Calculated properties

Calculations on the reaction Ge-O + CH3OH → Ge-OCH3 + H-O of one molecule with one Ge-O bond in GeO₂ with an amorphous structure (after reaction at a typical 1.76 Å bond between the Ge under attack (4 O neighbors) and the leaving O (2 Ge neighbors, bond angle 126°)) with r²SCAN+rVV10 (remark: a learned potential made the glass; the attacked bond doesn't fully break) yield a distance between the attacked Ge and the leaving O of 2.06 Å, an internuclear distance r between the attacked germanium and the oxygen of the attacking molecule of 1.81 Å, a distance between the O of the molecule and the transferred H of 2.36 Å and an interatomic distance between the departing O and the migrating H of 0.99 Å.